{"formula": "Nb2Rh3In2", "sg": "R-3m", "xc": "r2SCAN meta-GGA", "optical absorption per unit volume of a small spherical particle in water between 400 and 700 nm [μm²/μm³]": 8.9, "optical absorption per unit volume of a small spherical particle in water between 700 and 1350 nm [μm²/μm³]": 4.4}
{"formula": "BaCaIr2N2", "sg": "#115", "xc": "r2SCAN meta-GGA", "optical absorption per unit volume of a small spherical particle in water between 400 and 700 nm [μm²/μm³]": 26, "optical absorption per unit volume of a small spherical particle in water between 700 and 1350 nm [μm²/μm³]": 5.5}
{"formula": "La6Sb3Se2S", "sg": "C2/m", "xc": "r2SCAN+rVV10", "optical absorption per unit volume of a small spherical particle in water between 400 and 700 nm [μm²/μm³]": 12, "optical absorption per unit volume of a small spherical particle in water between 700 and 1350 nm [μm²/μm³]": 15}
{"formula": "Er2Mo2C3", "sg": "C2/m", "xc": "r2SCAN meta-GGA", "optical absorption per unit volume of a small spherical particle in water between 400 and 700 nm [μm²/μm³]": 14, "optical absorption per unit volume of a small spherical particle in water between 700 and 1350 nm [μm²/μm³]": 6.2}
{"formula": "In4LaPd2Sr", "sg": "#38", "xc": "r2SCAN meta-GGA", "optical absorption per unit volume of a small spherical particle in water between 400 and 700 nm [μm²/μm³]": 17, "optical absorption per unit volume of a small spherical particle in water between 700 and 1350 nm [μm²/μm³]": 6.2}
{"formula": "Ni2Sc2Sn3", "sg": "#63", "xc": "r2SCAN meta-GGA", "optical absorption per unit volume of a small spherical particle in water between 400 and 700 nm [μm²/μm³]": 13, "optical absorption per unit volume of a small spherical particle in water between 700 and 1350 nm [μm²/μm³]": 5.4}
{"formula": "Re4Si2Sm", "sg": "#136", "xc": "r2SCAN meta-GGA", "optical absorption per unit volume of a small spherical particle in water between 400 and 700 nm [μm²/μm³]": 8.2, "optical absorption per unit volume of a small spherical particle in water between 700 and 1350 nm [μm²/μm³]": 4.7}
{"formula": "KPt2Sb2Th", "sg": "#164", "xc": "r2SCAN+rVV10", "optical absorption per unit volume of a small spherical particle in water between 400 and 700 nm [μm²/μm³]": 17, "optical absorption per unit volume of a small spherical particle in water between 700 and 1350 nm [μm²/μm³]": 5.7}
{"formula": "Ba3La3Te8Y", "sg": "#166", "xc": "r2SCAN+rVV10", "optical absorption per unit volume of a small spherical particle in water between 400 and 700 nm [μm²/μm³]": 3.6, "optical absorption per unit volume of a small spherical particle in water between 700 and 1350 nm [μm²/μm³]": 6.8}
{"formula": "NbScZn4", "sg": "#216", "xc": "r2SCAN meta-GGA", "optical absorption per unit volume of a small spherical particle in water between 400 and 700 nm [μm²/μm³]": 14, "optical absorption per unit volume of a small spherical particle in water between 700 and 1350 nm [μm²/μm³]": 5.1}
{"formula": "Ga16La4Pt3", "sg": "#123", "xc": "r2SCAN meta-GGA", "optical absorption per unit volume of a small spherical particle in water between 400 and 700 nm [μm²/μm³]": 12, "optical absorption per unit volume of a small spherical particle in water between 700 and 1350 nm [μm²/μm³]": 3.6}
{"formula": "Zr2ZnAl", "sg": "Cmmm", "xc": "r2SCAN meta-GGA", "optical absorption per unit volume of a small spherical particle in water between 400 and 700 nm [μm²/μm³]": 15, "optical absorption per unit volume of a small spherical particle in water between 700 and 1350 nm [μm²/μm³]": 6.3}
{"formula": "Ge4La2PdPt3", "sg": "#115", "xc": "r2SCAN meta-GGA", "optical absorption per unit volume of a small spherical particle in water between 400 and 700 nm [μm²/μm³]": 22, "optical absorption per unit volume of a small spherical particle in water between 700 and 1350 nm [μm²/μm³]": 6.6}
{"formula": "Mg2Rh2RuSc5", "sg": "#127", "xc": "r2SCAN meta-GGA", "optical absorption per unit volume of a small spherical particle in water between 400 and 700 nm [μm²/μm³]": 17, "optical absorption per unit volume of a small spherical particle in water between 700 and 1350 nm [μm²/μm³]": 4.7}
{"formula": "Ir3PdY4", "sg": "#123", "xc": "r2SCAN meta-GGA", "optical absorption per unit volume of a small spherical particle in water between 400 and 700 nm [μm²/μm³]": 25, "optical absorption per unit volume of a small spherical particle in water between 700 and 1350 nm [μm²/μm³]": 4.8}
{"formula": "Au4InPd4", "sg": "#139", "xc": "r2SCAN meta-GGA", "optical absorption per unit volume of a small spherical particle in water between 400 and 700 nm [μm²/μm³]": 22, "optical absorption per unit volume of a small spherical particle in water between 700 and 1350 nm [μm²/μm³]": 5.3}
{"formula": "BiIn2Sn2", "sg": "#139", "xc": "r2SCAN+rVV10", "optical absorption per unit volume of a small spherical particle in water between 400 and 700 nm [μm²/μm³]": 4.9, "optical absorption per unit volume of a small spherical particle in water between 700 and 1350 nm [μm²/μm³]": 1.7}
{"formula": "SrZn5Ga7", "sg": "Imm2", "xc": "r2SCAN meta-GGA", "optical absorption per unit volume of a small spherical particle in water between 400 and 700 nm [μm²/μm³]": 6.0, "optical absorption per unit volume of a small spherical particle in water between 700 and 1350 nm [μm²/μm³]": 1.5}
{"formula": "HoPd2Si2", "sg": "#139", "xc": "r2SCAN meta-GGA", "optical absorption per unit volume of a small spherical particle in water between 400 and 700 nm [μm²/μm³]": 27, "optical absorption per unit volume of a small spherical particle in water between 700 and 1350 nm [μm²/μm³]": 5.8}
{"formula": "Ni2Y3Zn", "sg": "#123", "xc": "r2SCAN meta-GGA", "optical absorption per unit volume of a small spherical particle in water between 400 and 700 nm [μm²/μm³]": 23, "optical absorption per unit volume of a small spherical particle in water between 700 and 1350 nm [μm²/μm³]": 7.7}
{"formula": "PSb6Ti10", "sg": "#162", "xc": "r2SCAN meta-GGA", "optical absorption per unit volume of a small spherical particle in water between 400 and 700 nm [μm²/μm³]": 16, "optical absorption per unit volume of a small spherical particle in water between 700 and 1350 nm [μm²/μm³]": 5.5}
{"formula": "C4RhSc3", "sg": "#12", "xc": "r2SCAN meta-GGA", "optical absorption per unit volume of a small spherical particle in water between 400 and 700 nm [μm²/μm³]": 14, "optical absorption per unit volume of a small spherical particle in water between 700 and 1350 nm [μm²/μm³]": 5.8}
{"formula": "Al2CuY6", "sg": "#136", "xc": "r2SCAN meta-GGA", "optical absorption per unit volume of a small spherical particle in water between 400 and 700 nm [μm²/μm³]": 22, "optical absorption per unit volume of a small spherical particle in water between 700 and 1350 nm [μm²/μm³]": 6.2}
{"formula": "CuLa2Ni4Sb3", "sg": "#115", "xc": "r2SCAN meta-GGA", "optical absorption per unit volume of a small spherical particle in water between 400 and 700 nm [μm²/μm³]": 19, "optical absorption per unit volume of a small spherical particle in water between 700 and 1350 nm [μm²/μm³]": 7.2}